Simulation summary

- Cl$_7$Cr$_2$Cs$_2$Rb [I4/mmm]: r2SCAN+U+rVV10 energy of formation -1.85 eV per atom
- Pd$_5$PtZn$_6$ [Immm]: r²SCAN states at the Fermi level 0.30 per eV per atom
- Ca3Ag2Sn4 [C2/m]: r²SCAN nearest neighbours (Ag–Sn) 2.78 Å, nearest neighbours (Ca–Ag) 3.15 Å, nearest neighbours (Ca–Sn) 3.26 Å
- CaGeF6 [Fm-3m]: r²SCAN mean Bader basin volume (Ca) 12.0 Å³, mean Bader basin volume (Ge) 5.3 Å³, mean Bader basin volume (F) 16.4 Å³
- MnPd$_2$V [P4/mmm]: r²SCAN net moment 0.42 μB per atom
- Gd2Be2GeSi [P-6m2]: r²SCAN site moments (Gd) 7.22 μB, site moments (Ge) -0.05 μB, site moments (Si) -0.06 μB
- Ac$_2$Li$_3$Se$_6$Y [C2/m]: r2SCAN+rVV10 hole mass (at 5° from the normal to the ab plane) 0.28 m_e, hole mass (along b) 2.6 m_e, hole mass (at 5° from a) 3.2 m_e
- Ga$_4$La$_5$Mg$_4$ [I4/m]: r²SCAN energy of formation -0.46 eV per atom
- Na$_3$Np$_3$PaS$_8$ [R$\bar{3}$m]: r²SCAN site moments (Pa) 0.96 μB, site moments (Np) 3.65 μB
- BiRhSr [P2$_1$/m]: r2SCAN+rVV10 volume 29.4 Å³ per atom
- Ba$_4$NaO$_{12}$U$_3$ [Im$\bar{3}$m]: r2SCAN+U mean electron mass 6.60 electron masses
- C$_{10}$H$_{10}$BrClN$_2$OS [P$\bar{1}$]: r2SCAN+rVV10 energy above hull 272 meV/atom, cohesive energy 4.72 eV/atom, density 1.84 g/cm³
- F$_8$Ni$_2$Sr [C2]: r2SCAN+U hole mass (at 3° from c) 2.2 m_e, hole mass (along b) 3.3 m_e, hole mass (at 3° from the normal to the bc plane) 8.2 m_e
- AlNi$_2$Ta [P6$_3$/mmc]: r²SCAN resistivity times mean free path along worst axis 28.4 ×10⁻¹⁶ Ω m², spin polarisation of current 21 %
- Mn$_2$Na$_3$Se$_4$ [C2/c]: r2SCAN+rVV10 electrons per atom (filled shells, Mn 3d) 5.4, band centre from the valence band top (filled shells, Mn 3d) -2.60 eV, electrons per atom (filled shells, Se 4p) 5.0, band centre from the valence band top (filled shells, Se 4p) -2.16 eV
- BCsS$_2$ [R$\bar{3}$c]: r2SCAN with spin–orbit coupling r2SCAN gap with the coupling 3.15 eV
- Cu$_2$IrY$_6$ [Immm]: r²SCAN nearest neighbours (Cu–Cu) 2.26 Å, nearest neighbours (Y–Cu) 2.79 Å, nearest neighbours (Y–Ir) 2.87 Å
- CeK$_4$N$_8$Pa$_3$ [R$\bar{3}$m]: r²SCAN volume 17.9 Å³ per atom
- C$_7$H$_3$Br$_2$NO [P$\bar{1}$]: r2SCAN+rVV10 electrons per atom (filled shells, C 2p) 2.6, band centre from the valence band top (filled shells, C 2p) -5.12 eV, electrons per atom (filled shells, H 1s) 0.6, band centre from the valence band top (filled shells, H 1s) -6.50 eV, electrons per atom (filled shells, O 2p) 4.6, band centre from the valence band top (filled shells, O 2p) -5.32 eV
- O$_3$TlV [Pbcm]: r²SCAN (remark: elastically unstable) elastic constant (C11) 36.5 GPa, elastic constant (C12) 31.3 GPa, elastic constant (C13) 29.0 GPa, elastic constant (C22) 46.8 GPa, elastic constant (C23) 21.5 GPa, elastic constant (C33) 76.8 GPa
- GdCmZr$_2$O$_7$ [Imma]: r²SCAN mean Bader basin volume (Gd) 14.7 Å³, mean Bader basin volume (Cm) 17.0 Å³, mean Bader basin volume (Zr) 10.1 Å³, mean Bader basin volume (O) 14.0 Å³
- ScSnF7 [P21/c]: r2SCAN shifted to the HSE06 gap onset of direct absorption at 1 per μm 7.75 eV, calculated onset above band gap 0.08 eV, onset of direct absorption at 10 per μm 8.15 eV, direct absorption at 589 nm 0.00 per μm, efficiency of an ideal solar cell 0.5 μm thick by direct absorption 0.0 %
- BMn$_{11}$Zr [P1]: r²SCAN volume 14.0 Å³ per atom
- I$_3$OY$_2$ [C2/m]: r2SCAN+rVV10 volume 32.5 Å³ per atom